| Crystal | Case | Functional | Remark | NQCC C_Q for ¹⁷O [MHz] |
|---|---|---|---|---|
| amorphous InGaZnO4 of low density (5.53 g/cm³) | O atom (bonded to 1 In, 1 Ga and 1 Zn; 2.90 Å from the defect) at an O vacancy holding one H (charge +1; as H on metal; the missing O was bonded to 2 In, 1 Ga and 1 Zn; nearest metals Ga at 1.7 Å, Zn at 2.0 Å, In at 2.6 Å, In at 2.9 Å and Ga at 3.2 Å) | LAK on r2SCAN geometries | such values missed their lab check; a learned potential made the glass | 5.26 |